| formula | space group | case | theory | remark | result | lab value |
|---|---|---|---|---|---|---|
| ZnGeP₂ | P4̄m2 | +3% biaxial strain in the (001) plane, other dimensions held | DFT-HSE06 | - | computed smallest direct gap 0.903 eV | unstrained ZnGeP2 (chalcopyrite, I-42d): smallest direct gap 2.37 eV (300 K, A transition, pseudodirect material) |
| MgTiZnPt | F4̄3m | - | DFT-r2SCAN | - | formation energy -0.63 eV/atom | - |
| Ta₅Mo | C2/m | on the lattice of V5Mo | PET-OMat-S (machine-learned potential) | without LO-TO splitting | highest zone-center phonon frequency 305 cm-1 | - |
| Mg₂AsP₇ | P1 | - | DFT-HSE06 | - | volume 20.1 Å³/atom | - |
| LaIrBiO₆ | P312 | - | MACE-MPA-0 (machine-learned potential) | - | volume 15.2 Å³/atom | - |
| SrTe | P63/mmc | - | DFT-PBEsol | - | lowest optical phonon at the zone centre (negative if imaginary) 79.74 cm⁻¹; mean lattice thermal conductivity at 300 K 4.629 W/(m K); lattice thermal conductivity across the c axis at 300 K 4.139 W/(m K); lattice thermal conductivity along the c axis at 300 K 5.610 W/(m K); mean lattice thermal conductivity at 300 K with a single isotope of each element 4.722 W/(m K) | - |
| HfAgZn₂ | Fm3̄m | - | DFT-HSE06 | without LO-TO splitting | highest zone-center phonon frequency 184 cm-1 | - |
| Y₂ScInN₄ | Cmmm | -3% uniaxial strain along [010] | rVV10 | - | energy relative to the unstrained cell 9.112 meV/atom; uniaxial stress, positive in tension -7.135 GPa | - |